[r2SCAN+rVV10] ZnHfTe in P4/nmm: mean atomic volume = 21 A^3/atom
[r2SCAN] MgTi36InSi16N18 in Amm2: mean atomic volume = 12 A^3/atom
[r2SCAN+rVV10] NaHg2InS4 in I-42m: mean atomic volume = 26 A^3/atom
[r2SCAN] C18CsGa9O6Ti30 in P-62m: mean atomic volume = 13 A^3/atom